Calculated properties

formula; theory; remark; result
CoMg on amorphous ZrO2; r2SCAN; "a learned potential made the glass; this method failed a lab check: effective work function on HfO₂"; effective work function 3.576 eV
Ni3Re on amorphous SiO2; r2SCAN; a learned potential made the glass; "effective work function 4.394 eV; work function of the parted electrode 4.503 eV; unrelaxed work of separation 0.769 J/m²"
crystalline Pt3Ti on amorphous HfSiO4 with 7 O/nm² between them; r2SCAN; "a learned potential made the glass; this method failed its lab check"; effective work function 6.202 eV
Ru3Nb on amorphous ZrO2; r2SCAN; "a learned potential made the glass; this method failed a lab check: effective work function on HfO₂"; effective work function 4.322 eV